Simulation summary

## ordered PbTe0.5Se0.5 in Pmc21, #26
rVV10 results
volume: 33.5 Å³/atom

## Sn3TaSe8, 2D sheet
r²SCAN results
lattice constant a: 6.667 Å
lattice constant b: 7.626 Å
mean distance to the nearest neighbour: 2.650 Å
height between the outermost atoms: 3.152 Å
shortest distance from Sn to its first shell of neighbours: 2.705 Å
longest distance from Sn to its first shell of neighbours: 2.751 Å

## V2La2O7 in I41/a, #88
PBE+U results
lattice constant a: 7.396 Å
lattice constant c: 10.42 Å

## NbZrHf2O8 in Pmm2, #25, +2% isotropic strain within the (001) plane
r2SCAN+rVV10 results
remark: doubtful: the average over energy may be far from the value at the Fermi level itself, and can even change the other way
density of states within about 0.4 eV of the Fermi level: 0.247 states/eV per atom

## HfAl2CaO6 in R32, #155
r²SCAN results
volume: 9.8 Å³/atom

## CrMoB8 in C2/m
PBEsol results
formation energy: -0.26 eV/atom

## In6PAs4Sb in Pm, #6, -1% isotropic strain within the (001) plane
r²SCAN results
energy relative to the unstrained cell: 2.219 meV/atom
mean in-plane stress, positive in tension: -1.220 GPa

## Zr2ThO6 in C2/m, #12
r²SCAN results
remark: doubtful
hole mass (harmonic mean over directions): 1.285 m_e

## Eu3STe2 in P-3m1, #164
PBE results
bulk modulus: 38 GPa

## KSn2PCl6 in P4/mmm
PBEsol results
density of states within about 0.2 eV of the Fermi level: 1.368 states/eV per atom

## Pt4Ge3 in C2/m, #12
PW91 results
remark: doubtful: it includes the strain energy of another functional's geometry
formation energy: -0.24 eV/atom

## NbTaAsP in Cm, #8, -2.4% [010] uniaxial strain
r²SCAN results
calculated band gap: 0.00 eV

## Zn2MgO3 in P3m1, #156, -1% isotropic strain within the (0001) plane
rigid-ion Morse (force field) results
lowest optical phonon at the zone centre (negative if imaginary): 54.00 cm⁻¹

## Bi3Ba4 in I-43d, #220
r²SCAN results
remark: doubtful
density of states within about 0.4 eV of the Fermi level: 0.629 states/eV per atom

## Nb2Ta3TiC3 in Cm, #8
PET-OMat-S (machine-learned potential) results
volume: 13.9 Å³/atom

## NiMnP in P-62m, #189, +1.6% isotropic strain within the (0001) plane
r²SCAN results
density of states within about 0.2 eV of the Fermi level: 0.596 states/eV per atom
spin polarisation near the Fermi level: -25.98 %
largest spin moment on one atom: 3.199 μB

## NiFeF4 in Cmmm, #65
LDA+U results
remark: doubtful: the cell isn't fully relaxed
density of states within about 0.2 eV of the Fermi level: 0.613 states/eV per atom
spin polarisation near the Fermi level: -100 %
largest spin moment on one atom: 3.837 μB

## BiCa2Cl in P3m1, #156
GLLB-SC results
electron effective mass: 0.31 m_e

## Pb2HfNbO6 in I4mm, at 5 GPa
optB88-vdW results
remark: doubtful
volume: 13.7 Å³/atom

## ordered Hf0.5Zr0.5O2 in Pmmn, #59
PBE0 results
calculated smallest direct gap: 6.593 eV

## AlGa2P3 in P3m1, #156, +2% isotropic strain within the (0001) plane
PBEsol results
remark: without LO-TO splitting
highest zone-center phonon: 432 cm-1

## Fe3Ru3Lu2Si4 in P2/m, #10
PET-OMat-S (machine-learned potential) results
formation energy: -0.59 eV/atom

## AlB3N2P2 in P3m1, at 1 GPa
GFN1-xTB (tight binding) results
volume: 10.0 Å³/atom

## HgCoAsBr in P3m1, #156
PBE results
density: 7.338 g/cm³
mean distance to the nearest neighbour: 2.393 Å
lattice constant a: 3.630 Å
lattice constant c: 8.217 Å
mean distance from the Co site to its 4 nearest neighbours: 2.277 Å

## YTaO4 in C2/m
LDA results
remark: doubtful
hole mass (harmonic mean over directions): 8.882 m_e

## NiCo4Si10 in I4/mmm, #139, -1% isotropic strain within the (110) plane
PBEsol results
volume: 12.5 Å³/atom

## GaV6Si in Pm-3, #200, -1.5% isotropic strain within the (001) plane
PBEsol results
density of states within about 0.2 eV of the Fermi level: 1.480 states/eV per atom
energy relative to the unstrained cell: 3.610 meV/atom
mean in-plane stress, positive in tension: -4.066 GPa

## TaScBa2O6 in P4/mmm, #123, +1% [100] uniaxial strain
PBEsol results
lowest optical phonon at the zone centre (negative if imaginary): -115.5 cm⁻¹

## GeSe (germanium selenide), 2D sheet, in-plane strain: +3%, biaxial
RPBE results
remark: doubtful: it relaxed to a cell whose proportions differ from the given one's by over 8%; without LO-TO splitting
highest zone-center phonon: 238 cm-1

## phi-AgIn2 in I4/mcm, +1.6% biaxial strain in the (001) plane
r²SCAN results
calculated band gap: 0.00 eV
measured: unstrained AgIn2 (C16, I4/mcm): band gap 0 eV (a metal, no gap)

## InGaAlN3 in Cmc21, +0.5% biaxial strain in the (010) plane
CHGNet 0.3.0 (machine-learned potential) results
energy relative to the unstrained cell: 0.402 meV/atom
mean in-plane stress, positive in tension: 0.971 GPa

## SbVTe4 in Pmn21, #31, -2% isotropic strain within the (001) plane
PBE+D3(BJ) results
longest distance from Te to its first shell of neighbours: 3.271 Å